Calculated properties

As measured, Tl (hex, P63/mmc) has a density of 11.85 g/cm³. When thallium (Tl) (Fm3̄m, No. 225) is calculated with DFT (PBEsol), the lattice constant a is 4.821 Å, the density is 12.11 g/cm³, the mean distance to the nearest neighbour is 3.409 Å, the shortest distance from Tl to its first shell of neighbours is 3.409 Å and the longest distance from Tl to its first shell of neighbours is 3.409 Å. When Co₂Cu (P3̄m1, No. 164) is calculated with PET-OMat-S (machine-learned potential), the lowest optical phonon at the zone centre (negative if imaginary) is 103.6 cm⁻¹.